Calculated properties

tetragonal AuFe2Ga4PtRh8 (space group I4/mmm, no. 139); r2SCAN (remark: doubtful: it relaxed to a cell whose proportions differ from the given one's by over 8%); net magnetic moment: 0.69 μB per atom
monoclinic AlCo8In5Mn2 (space group P2/m, no. 10); HISS; net magnetic moment: 1.38 μB per atom
YMnFeSi2 (space group I-4m2), (100) surface, 3.8 Å film; r2SCAN+SOC; net magnetic moment: 1.09 μB per atom
GaHfV, (100)-cut slab, around 9 Å in thickness, indices relative to the ordered structure's axes, outermost Ga exchanged for Si; PBEsol; net magnetic moment: 0.11 μB per atom
monoclinic B2Ba2CoO6(100) surface (space group C2/m, no. 12), thickness t = 12.5 Å; HISS (remark: not the ground state); net magnetic moment: 0.27 μB per atom
tetragonal Ir2NiO6(001) surface (space group P42/mnm, no. 136), thickness t = 18.5 Å; r2SCAN; net magnetic moment: 0.30 μB per atom
rhombohedral NiPd5(10-10) surface (space group R32, no. 155), thickness t = 8.1 Å; PBEsol; net magnetic moment: 0.46 μB per atom
tetragonal Cl6Cs2CuMn (space group I4/mmm, no. 139); PBEsol; net magnetic moment: 0.40 μB per atom
Zr3CoAl3Sn2 (space group P-62m), (10-10) surface, 12.1 Å film; PBEsol; net magnetic moment: 0.00 μB per atom
GeMn2Rh3, (010)-cut slab, around 13 Å in thickness, indices relative to the ordered structure's axes, outermost Mn exchanged for Fe; r2SCAN; net magnetic moment: 1.54 μB per atom
L12 Fe3Ni(111) surface, thickness t = 8.0 Å; PBEsol; net magnetic moment: 1.96 μB per atom
Mn2AlO6 (space group P-31m), (10-10) surface, 16.3 Å film; HSE06; net magnetic moment: 0.56 μB per atom
TiMn2S6 (space group C2/m), sheet, 2 layers; LDA; net magnetic moment: 0.62 μB per atom
tetragonal Al5MnPd4(110) surface (space group P4/mmm, no. 123), thickness t = 6.4 Å; HSE06; net magnetic moment: 0.40 μB per atom
tetragonal CsFeH4Rb (space group I-4m2, no. 119); HSE12s; net magnetic moment: 0.57 μB per atom
monoclinic FeNb2S6 (space group C2/m, no. 12), two-dimensional crystal, thickness 1 layer; PBEsol; net magnetic moment: 0.24 μB per atom
rhombohedral Ni2PdPt(11-20) surface (space group R3m, no. 160), thickness t = 8.0 Å; HSE06; net magnetic moment: 0.68 μB per atom
orthorhombic IrNi5(010) surface (space group Amm2, no. 38), thickness t = 7.6 Å; PBEsol; net magnetic moment: 0.60 μB per atom
Y3PdAl3Si2, (10-10) film, about 12 Å thick (on the ordered crystal's own axes), with Gd for the outermost Y; PBEsol; net magnetic moment: 0.78 μB per atom
CsReF6 (space group R-3), (11-20) surface, 12.1 Å film; HISS; net magnetic moment: 0.25 μB per atom
CuGdO2, (11-20)-cut slab, around 7 Å in thickness, indices relative to the ordered structure's axes, outermost Gd exchanged for La; PBEsol; net magnetic moment: 0.88 μB per atom
rhombohedral BrCuO2(11-20) surface (space group R-3m, no. 166), thickness t = 7.9 Å; PBEsol; net magnetic moment: 0.01 μB per atom
orthorhombic Co2FeHf6N6 (space group Fmmm, no. 69); HSE06; net magnetic moment: 0.10 μB per atom
O2Zr3, (10-11)-cut slab, about 12 Å thick, with titanium in place of the outermost zirconium; HSE06; net magnetic moment: 0.08 μB per atom